Computed values

crystal & space group & case & theory & remark & energy of the cheapest swap of two unlike atoms [eV] \\
\hline
sulvanite (VCu$_3$S$_4$) & - & elements: metals & r²SCAN & - & 2.85 \\
TlFeB$_2$O$_6$ & R-3 & - & r2SCAN+U & - & 0.96 \\
CuPtTe4 & P2/m & - & r2SCAN+rVV10 & - & -0.02 \\
AlCuTi & Imma & - & r²SCAN & - & 0.18 \\
Li$_3$TaO$_4$ (trilithium tantalate) & P2/c & - & r²SCAN & - & 1.70 \\
CsCl-type CdGd & - & - & r²SCAN & - & 1.56 \\
Sr5Si3 & I4/mcm & - & r²SCAN & another defect is cheaper & 2.98 \\
Zr3TlC2 & P63/mmc & - & r²SCAN & - & 5.98 \\
HfTa2N & P4/nmm & - & r²SCAN & - & 1.47 \\
RuNi$_2$Sc$_8$ & C2/m & - & r²SCAN & - & 0.44 \\
LaNi2Al3 & Cmcm & - & r²SCAN & - & 1.37 \\
MnTaSi & P-62m & - & r²SCAN & - & 1.72 \\
Pd13Al2 & C2/m & elements: metals & r²SCAN & - & 0.09 \\
L21 AlNi$_2$Sc & - & - & r²SCAN & - & 1.16 \\
D022 Pt$_3$V & I4/mmm & - & r²SCAN & - & 0.71 \\
GaV3O9 & C2/c & - & r²SCAN & - & 1.56 \\